DFT results

* hexagonal ordered YIn0.5Ga0.5O3 (space group P-6m2), ε_[1-100] = +2%, uniaxial: GGA-PBEsol CBM effective mass 0.37 m_e
* defect chalcopyrite zinc gallium telluride: DFT-LDA CBM effective mass 0.33 m_e
* tetragonal AlSi2NbO8 (space group I-4m2): TASK CBM effective mass 1.87 m_e
* TiSiC2 (space group P3m1), +0.75% biaxial strain in the (0001) plane: GGA-PBEsol (remark: doubtful) CBM effective mass 0.26 m_e
* trigonal ordered W0.5Mo0.5S1.5Se0.5 (space group P3m1): DFT-LDA CBM effective mass 0.56 m_e
* orthorhombic TaNbO5 (space group Cmcm), under 4 GPa pressure: GGA-PBE CBM effective mass 0.44 m_e
* monoclinic TlAlH4 (space group C2/c): r2SCAN meta-GGA CBM effective mass 0.43 m_e
* Pb3VMnO8 (space group R3m): GGA-PBEsol (remark: doubtful) CBM effective mass 0.98 m_e